| compound | case | functional | remark | result |
|---|---|---|---|---|
| dissociation of adsorbed RuO(Me-amd) into adsorbed RuO and adsorbed Me-amd on Ru(10-11) | Me-amd: N,N'-dimethylacetamidinate | r2SCAN+rVV10//rev-vdW-DF2 | this method puts whole depositions too far uphill | reaction energy with each species adsorbed separately -0.05 eV |
| surface reaction CH3C(O)2CC(C)O_ads → CH3C(O)O_ads + CC(C)O_ads over Mo(110) | - | rev-vdW-DF2 | not checked against measurements | reaction energy with each species adsorbed separately -0.05 eV |
| SiO2 in the amorphous state | reaction Si-O + H2S → Si-SH + H-O of one molecule with one Si-O bond, for one 1.63 Å Si–O bond chosen for its low-energy transition state, attacked Si coordinated by 4 O, leaving O by 2 Si, Si–O–Si angle 117° | r2SCAN+rVV10 | this method missed its lab check on reaction energies; a learned potential made the glass | reaction energy relative to the gas-phase molecule and the pristine glass (negative = exothermic) 0.58 eV |
| surface reaction CHCCHCHCC(a) → CHCCH(a) + CHCC(a) over Si-terminated PtSi(011) (axes b < a < c) | - | rev-vdW-DF2 | not checked against measurements | reaction energy with each species adsorbed separately 0.88 eV |
| dissociation of adsorbed CHNH into HCN* and H* on Si-terminated Mo3Si(110) | - | RPBE//rev-vdW-DF2 | not checked against measurements | reaction energy with each species adsorbed separately 0.53 eV |
| amorphous Ta2O5 with 4.7 OH per nm² | reaction [C5H7O2]* + MoCl5 → Cl* + [C5H7O2]MoCl4* at a full inhibitor layer of acetylacetone (enol) (bound by Hacac + OH* → C5H7O2* + H2O; 3.1 per nm²), less one molecule per cell,, 1.27 nm² cell | rev-vdW-DF2//r2SCAN+rVV10 | not checked against measurements; in the adsorbed product the ligand only bridges to the surface; one patch of a glass that a learned potential made; the slab has a lower form | ΔE, separated reactants → adsorbed products -0.76 eV |
| hydroxylated monoclinic ZrO2(-111), with 4.5 bridging OH per nm² | reaction [C5H13O2Si]* + HfCl4 → Cl* + [C5H13O2Si]HfCl3* at a full inhibitor layer of trimethoxy(propyl)silane (bound by Si(nPr)(OMe)3 + H* → SiC5H13O2* + CH4O; 2.3 per nm²), less one molecule per cell,, 1.33 nm² cell | HSE06-D3(BJ)//r2SCAN+rVV10 | not checked against measurements; other bonds change too | ΔE, separated reactants → adsorbed products -1.35 eV |
| hydrogen-passivated germanium (111) surface outside the reaction site | reaction Br* + H* → HBr(g) (recombinative desorption) at two neighbouring top atoms (Ge-Br and Ge-H), 1.25 nm² surface cell | rev-vdW-DF2//r2SCAN+rVV10 | not checked against measurements | energy of reaction to the separated products 2.13 eV |